First-principles data

Within RPBE, CoCuGa2Ge (space group P3m1) (slab: large) is found to have a hydrogen adsorption energy calculated with the RPBE functional of 0.08 eV, a sulfur adsorption energy calculated with the RPBE functional of -0.77 eV and a hydrogen adsorption energy minus sulfur adsorption energy calculated with the RPBE functional of 0.86 eV.

The (01-1) surface of NbMo3O8 (space group P1) (slab: large) was studied in RPBE, where its hydrogen adsorption energy calculated with the RPBE functional equals -0.59 eV.

The (001) surface of Mn2Pd9I (space group P-4m2) (slab: large) was studied in RPBE, where its hydrogen adsorption energy calculated with the RPBE functional equals -0.01 eV, its E_ads of CO (RPBE) equals -0.01 eV and its RPBE adsorption energy of H relative to that of CO equals 0.00 eV.

The (01-12) surface of trigonal YAl2Ge2 (yttrium aluminum germanide) (space group P-3m1, No. 164) (slab: large) was studied in RPBE, where its hydrogen adsorption energy calculated with the RPBE functional equals -0.30 eV, its nitrogen adsorption energy calculated with the RPBE functional equals -0.47 eV and its hydrogen adsorption energy minus nitrogen adsorption energy calculated with the RPBE functional equals 0.16 eV.

Within RPBE, the (0001) surface of hexagonal Tb2Co2I (terbium cobalt iodide) (space group P63/mmc, No. 194) is found to have a hydrogen adsorption energy calculated with the RPBE functional of -0.62 eV, a nitrogen adsorption energy calculated with the RPBE functional of -1.44 eV and a hydrogen adsorption energy minus nitrogen adsorption energy calculated with the RPBE functional of 0.82 eV.

the monoclinic Nb-Cu-Au-In compound NbCu2Au15In2 (32-1) surface (space group C2/m, No. 12) was studied in RPBE, where its hydrogen adsorption energy calculated with the RPBE functional equals -0.03 eV.

The (0001) surface of CuGeSbTe (space group P3m1) was studied in RPBE (remark: relaxed again to a volume 9% larger than its try's), where its hydrogen adsorption energy calculated with the RPBE functional equals 0.35 eV, its E_ads of CO (RPBE) equals -0.64 eV and its RPBE adsorption energy of H relative to that of CO equals 0.99 eV.

Within RPBE, the (210) surface of orthorhombic MgNiAs (magnesium nickel arsenide) (space group Pnma, No. 62) is found to have a hydrogen adsorption energy calculated with the RPBE functional of -0.21 eV.

the monoclinic Zr3Sn2ON (001) surface (space group P2/m, No. 10) (slab: large) was studied in RPBE, where its hydrogen adsorption energy calculated with the RPBE functional equals 0.29 eV.

the hexagonal Na-Rh-Au-Sn compound Na3RhAu2Sn3 (11-21) surface (space group P-62m, No. 189) (slab: large) was studied in RPBE (remark: relaxed again to a volume 9% larger than its try's), where its hydrogen adsorption energy calculated with the RPBE functional equals -0.22 eV, its E_ads of CH3 (RPBE) equals 0.86 eV and its RPBE adsorption energy of H relative to that of CH3 equals -1.08 eV.

Within RPBE, the orthorhombic Co-Pd compound CoPd (111) surface (space group Cmcm, No. 63) is found to have a hydrogen adsorption energy calculated with the RPBE functional of -0.23 eV.

the hexagonal Li-Mg-Pt-Ga compound LiMgPtGa (0001) surface (space group P63mc, No. 186) (slab: large) was studied in RPBE, where its hydrogen adsorption energy calculated with the RPBE functional equals -0.21 eV, its E_ads of CH3 (RPBE) equals 0.92 eV and its RPBE adsorption energy of H relative to that of CH3 equals -1.13 eV.

Within RPBE, the (001) surface of YPaAs2 (space group I41/amd) is found to have a hydrogen adsorption energy calculated with the RPBE functional of 0.19 eV, an E_ads of CO (RPBE) of -0.67 eV and a RPBE adsorption energy of H relative to that of CO of 0.86 eV.

the tetragonal Ni-Ga-Al compound Ni2GaAl (110) surface (space group P4/mmm, No. 123) was studied in RPBE, where its hydrogen adsorption energy calculated with the RPBE functional equals -0.19 eV, its E_ads of CH3 (RPBE) equals 1.14 eV and its RPBE adsorption energy of H relative to that of CH3 equals -1.33 eV.

Within RPBE, the (0001) surface of Ni9Pt7 (space group R-3m) is found to have a hydrogen adsorption energy calculated with the RPBE functional of -0.49 eV, an E_ads of OH (RPBE) of -0.04 eV and a RPBE adsorption energy of H relative to that of OH of -0.45 eV.

the ε-NiIn (10-10) surface (space group P6/mmm, No. 191) (slab: large) was studied in RPBE, where its hydrogen adsorption energy calculated with the RPBE functional equals -0.26 eV.

the orthorhombic Sr-Ni-Pd-Zn compound Sr5NiPd2Zn2 (010) surface (space group Cmcm, No. 63) was studied in RPBE, where its hydrogen adsorption energy calculated with the RPBE functional equals -0.35 eV.

The (001) surface of tetragonal Ta4N5 (tantalum nitride) (space group I4/m, No. 87) was studied in RPBE, where its hydrogen adsorption energy calculated with the RPBE functional equals -0.11 eV.

Within RPBE, the tetragonal ZrSiAs (001) surface (space group P4/nmm, No. 129) (slab: large) is found to have a hydrogen adsorption energy calculated with the RPBE functional of -0.21 eV, an E_ads of OH (RPBE) of 0.34 eV and a RPBE adsorption energy of H relative to that of OH of -0.55 eV.

The (100) surface of tetragonal ThCo2P2 (thorium cobalt phosphide) (space group P4/nmm, No. 129) was studied in RPBE, where its hydrogen adsorption energy calculated with the RPBE functional equals -0.71 eV, its nitrogen adsorption energy calculated with the RPBE functional equals -0.76 eV and its hydrogen adsorption energy minus nitrogen adsorption energy calculated with the RPBE functional equals 0.05 eV.

The (001) surface of Y4Pa3As7 (space group I4/mmm) (slab: large) was studied in RPBE, where its hydrogen adsorption energy calculated with the RPBE functional equals 0.74 eV, its E_ads of CO (RPBE) equals -0.40 eV and its RPBE adsorption energy of H relative to that of CO equals 1.13 eV.

The (010) surface of CsPd4Te2 (space group Cmmm) was studied in RPBE (remark: relaxed again to a volume 8% larger than its try's), where its hydrogen adsorption energy calculated with the RPBE functional equals 0.18 eV.

the orthorhombic MoGeSi (102) surface (space group Pnma, No. 62) (slab: large) was studied in RPBE, where its hydrogen adsorption energy calculated with the RPBE functional equals -0.13 eV, its nitrogen adsorption energy calculated with the RPBE functional equals -0.44 eV and its hydrogen adsorption energy minus nitrogen adsorption energy calculated with the RPBE functional equals 0.31 eV.

the orthorhombic La-Ni compound LaNi (010) surface (space group Cmcm, No. 63) was studied in RPBE, where its hydrogen adsorption energy calculated with the RPBE functional equals -0.49 eV.

Within RPBE, the (100) surface of La2YAlBr3 (space group P4/mmm) is found to have a hydrogen adsorption energy calculated with the RPBE functional of -0.18 eV.

the hexagonal Na-Ir-Au-Sn compound Na3IrAu2Sn3 (10-10) surface (space group P-62m, No. 189) (slab: large) was studied in RPBE (remark: relaxed again to a volume 8% larger than its try's), where its hydrogen adsorption energy calculated with the RPBE functional equals 0.03 eV, its E_ads of CH3 (RPBE) equals 0.87 eV and its RPBE adsorption energy of H relative to that of CH3 equals -0.84 eV.

Within RPBE, the (001) surface of tetragonal Li2ThGe2 (lithium thorium germanide) (space group I4/mmm, No. 139) is found to have a hydrogen adsorption energy calculated with the RPBE functional of -1.01 eV, an E_ads of NH (RPBE) of -0.75 eV and a RPBE adsorption energy of H relative to that of NH of -0.26 eV.

the orthorhombic Zr8Ge8Sb2AsTe5 (001) surface (space group Cmm2, No. 35) (slab: large) was studied in RPBE, where its hydrogen adsorption energy calculated with the RPBE functional equals -0.06 eV, its E_ads of OH (RPBE) equals 0.39 eV and its RPBE adsorption energy of H relative to that of OH equals -0.46 eV.

Within RPBE, the (100) surface of Mn4Fe3CuAs4 (space group Pm) is found to have a hydrogen adsorption energy calculated with the RPBE functional of -0.21 eV, an E_ads of CO (RPBE) of -1.00 eV and a RPBE adsorption energy of H relative to that of CO of 0.79 eV.

The (111) surface of Mg3Ni20Si6 (space group Fm-3m) was studied in RPBE, where its hydrogen adsorption energy calculated with the RPBE functional equals -0.45 eV.

Within RPBE, the (11-20) surface of rhombohedral K6Bi2O (potassium bismuth oxide) (space group R-3, No. 148) (remark: relaxed again to an a axis 7% longer than its try's) is found to have a hydrogen adsorption energy calculated with the RPBE functional of 0.11 eV.

Within RPBE, the half-Heusler TaFeSb (110) surface is found to have a hydrogen adsorption energy calculated with the RPBE functional of -0.89 eV.